| Crystal | Space group | Functional | Formation energy [eV per atom] |
|---|---|---|---|
| V4MoSe9S | R3m | r2SCAN+rVV10 | -0.8 |
| Ti12PdAl3 | P4/mmm | r2SCAN | -0.3 |
| YCu3Se3 | R-3 | r2SCAN | -0.9 |
| In2GaF5 | I4mm | r2SCAN+rVV10 | -2.3 |
| LiNd2Si2 | P4/mbm | r2SCAN | -0.7 |
| BaCa5Mg2 | Immm | r2SCAN | 0.0 |
| BaEuGa4O8 | Imm2 | r2SCAN | -2.5 |
| Sr3CaBr8 | R-3m | r2SCAN+rVV10 | -2.3 |